Computed values

When trigonal Hg2 Mg2 S3 Se1 (P3m1) is calculated with PET-OMAD-S (machine-learned potential) (remark: without LO-TO splitting), the highest phonon wavenumber at q = 0 (without LO–TO splitting) is 341 cm⁻¹. When monoclinic intermetallic Fe6Co (C2/m) ((001) plane strained biaxially by +1.6%, remaining dimensions unchanged) is calculated with GGA-PBE, the net spin moment is 2.4 μB per atom. We ran GGA-PBEsol on hexagonal chromium iron nickel phosphide (CrFeNi2P2) (P-62m) ((0001) biaxial strain, ε = +3%) and found that its electronic DOS in a window of about ±0.4 eV centered on the Fermi energy is 0.770 states/eV per atom, its spin polarization P close to the Fermi level is -23.30 % and its maximum local spin moment is 2.148 μB. We ran MS2 on orthorhombic hafnium zirconium titanium oxide (Hf2ZrTiO8) (Cmm2) (under uniaxial strain of -3% in the [100] direction, other dimensions fixed) (remark: doubtful) and found that its effective mass of electrons is 1.49 m0. We ran GGA-PBEsol on tetragonal lutetium bismuth aluminum oxide (Lu2BiAlO6) (I4/m) and found that its ΔHf is -2.5 eV atom⁻¹. We ran GGA-PBEsol on Pb3TiZr2O9 (Cmmm) (at 3 GPa) and found that its effective mass of electrons is 0.56 m0. When beta-TaNO (-0.75% axial strain in the [100] direction) is calculated with DFT-LDA, the hole effective mass (harmonic mean over directions) is 1.233 m0, the E_strained − E_unstrained is 0.689 meV per atom and the uniaxial stress σ (positive in tension) is -2.595 GPa. We ran GGA-PBE on a two-dimensional (2D) nanosheet of gallium telluride and found that its conduction band minimum below the vacuum level is 3.8 eV. When monoclinic hafnium titanium silicide (HfTi7Si8) (Pm) ((001) biaxial strain, ε = -3%) is calculated with GGA-PBEsol, the volume is 14 Å^3/atom. We ran GGA-PBEsol on Ge3SiO8 (P2/m) and found that its effective mass of electrons is 0.29 m0. When Ni2PdIn3 (Cmmm) (+3% biaxial strain in the (001) plane) is calculated with r²SCAN, the volume is 19 Å^3/atom. When trigonal Al2 In4 P1 Sb5 (P3m1) is calculated with SevenNet-0 (machine-learned potential), the elastic stiffness c44 is 12.62 GPa, the Poisson's ratio (Voigt–Reuss–Hill average) is 0.366, the Vickers hardness HV from an empirical formula is 1.886 GPa, the vL (polycrystal) is 3.464 km/s, the S-wave velocity of the polycrystalline material is 1.594 km/s and the Debye temperature from elastic constants is 167.6 K.